Crystal  System  Method  Remark  Result
AlH2(N(CH3)2) adsorbed on Al-terminated D023-ZrAl3(110)  -  optB88-vdW//rev-vdW-DF2  the same calculation in rev-vdW-DF2 missed its lab check  adsorption energy (negative if bound) -2.48 eV; formation energy (against Al(s), CH4(g), NH3(g) and H2(g)) -0.32 eV
Ru(10-10) with adsorbed O3 and no other surface species or termination layer  non-dissociative adsorption, θ = 1.09 nm⁻²  r²SCAN+rVV10  this method missed its lab check; at best metastable, as a reacted form is lower in r2SCAN+rVV10  adsorption energy (negative if bound) -4.20 eV
GaEt3 adsorbed on bare GaAs(110)  non-dissociative adsorption, θ = 0.74 nm⁻²  HSE06-D3//r²SCAN+rVV10  the same calculation in r2SCAN+rVV10 missed its lab check; at best metastable, as a reacted form is lower in r2SCAN+rVV10  adsorption energy (negative if bound) -1.49 eV
atomic N adsorbed on fluorinated wurtzite ZnO(0001), with 5.6 bridging F per nm²  θ = 0.92 nm⁻²  r²SCAN+rVV10  not checked against measurements; the slab has an unscreened polarization field; a bond of the surface opens  adsorption energy (negative if bound) -1.79 eV; adsorption energy (against half a free N2 molecule) 3.00 eV
H2 on the Al/Ir-terminated (110) surface of IrAl at an initial Cl coverage of 8.8 atoms nm⁻²  1.02 nm² surface supercell  RPBE//rev-vdW-DF2  the same calculation in rev-vdW-DF2 missed its lab check on clean surfaces  adsorption energy (negative if bound) 0.00 eV
Rh(acac)(CO)2 adsorbed on Rh(100)  acac: acetylacetonate  r²SCAN+rVV10//rev-vdW-DF2  the same calculation in rev-vdW-DF2 missed its lab check  adsorption energy (negative if bound) -4.88 eV; formation energy (against Rh(s), CH4(g), H2O(g) and H2(g)) 6.10 eV
XeF2 adsorbed on the clean m-HfO2(001) surface  non-dissociative adsorption, θ = 0.95 nm⁻²  HSE06-D3//r²SCAN+rVV10  not checked against measurements; the surface is metastable, as it has a lower form; at best metastable, as a reacted form is lower in r2SCAN+rVV10  adsorption energy (negative if bound) -0.86 eV
CH3 adsorbed on Si-terminated IrSi(011) (axes b < a < c) precovered with 12.7 Si per nm²  1.57 nm² cell  r²SCAN+rVV10//rev-vdW-DF2  the same calculation in rev-vdW-DF2 missed its lab check on clean surfaces  adsorption energy (negative if bound) -2.78 eV; change in adsorption energy from the clean surface (positive if weaker) -0.07 eV
Ti(N(CH3)2)2Cl2 adsorbed on Al-terminated γ-TiAl(110) precovered with 17.5 Al per nm²  1.37 nm² surface supercell  rev-vdW-DF2  this method missed its lab check on clean surfaces  adsorption energy (negative if bound) -1.59 eV; change in adsorption energy from the clean surface (positive if weaker) 0.73 eV
Pt(MeCp)Me3 adsorbed on fluorinated bixbyite Y2O3(111), with 3.1 bridging F per nm²  non-dissociative adsorption, θ = 0.52 nm⁻²  rev-vdW-DF2//r²SCAN+rVV10  not checked against measurements  adsorption energy (negative if bound) -0.99 eV
CH2CNH on Pt(111)  -  RPBE//rev-vdW-DF2  the same calculation in rev-vdW-DF2 missed its lab check  adsorption energy (negative if bound) -0.91 eV; formation energy (against CH4(g), NH3(g) and H2(g)) 3.52 eV
EtSH adsorbed on bare GaP(110)  coverage 0.80 per nm², intact  HSE06-D3//r²SCAN+rVV10  the same calculation in r2SCAN+rVV10 missed its lab check  adsorption energy (negative if bound) -1.24 eV